When Sc4Te3Se (space group Cmmm) is calculated with r2SCAN+rVV10, the magnetization M is 0.0 Bohr magnetons per atom. When the Vac_O^{0} defect in Mn3Al2Si3O12 (space group Ia-3d) (in the oxygen-rich limit) is calculated with r2SCAN+U, the formation enthalpy is 6.4 eV. When a (201)-oriented Ni2PtSi4 surface (space group C2/m) (nonmagnetic calculation) is calculated with r²SCAN, the specific surface energy is 1.7 J m-2. We ran a hydrogen-like model (on r2SCAN+rVV10's band mass) on the Sb_Se defect in W3MoSe8 (space group P-6m2) (remark: a hydrogen-like estimate) and found that its acceptor level position above E_v is 0.10 eV and its ionisation energy of the defect's deepest level with respect to the closer band edge is 0.10 eV. When the Si_Sb defect in Sb2Se2S (space group R-3m) is calculated with a hydrogen-like model (on r2SCAN+rVV10's band mass) (remark: a hydrogen-like estimate), the depth of the donor charge transition level from the CBM is 0.00 eV and the ionisation energy of the defect's deepest level with respect to the closer band edge is 0.00 eV. We ran HSE on CuGa8(BF4)7F4 (space group P1) and found that its calculated smallest direct band-gap energy E_g,dir is 2.62 eV. We ran r2SCAN+rVV10 on the (210) surface of Ta3Ge (space group P42/n) and found that its specific surface energy is 2.8 J m-2. When UN (space group R-3m) is calculated with r²SCAN, the heat of formation is -1.5 eV atom⁻¹. Experiment gives UN (Fm-3m) a formation enthalpy of -1.503 eV/atom (298 K, recommended weighted average, calorimetry). We ran r²SCAN on interstitial He in Fe5Pt (space group Cmmm) and found that its binding energy E_b of one inserted He atom is -4.26 eV, its ΔV on adding one He atom is 7.5 Å^3 and its M_tot(host cell + one He atom) − M_tot(host cell) is 0.50 μB. When Sc3IrO7 (space group C2221) is calculated with r²SCAN, the theoretical density is 5.89 g/cm^3, the formation energy ΔE_cp relative to the most competing phases is 62 meV atom⁻¹ and the cohesive energy (E_coh) is 6.38 eV atom⁻¹. When Zr4Ni4Ge7 (space group I4/mmm) (no spin) is calculated with r²SCAN, the theoretical density is 8.00 g/cm^3, the cohesive energy (E_coh) is 5.20 eV atom⁻¹ and the electronic DOS g(E_F) is 0.49 per eV per atom. We ran r²SCAN on wurtzite-kesterite Ag2ZnSiS4 and found that its E_form of the lowest-energy stoichiometric antisite pair is 0.52 eV.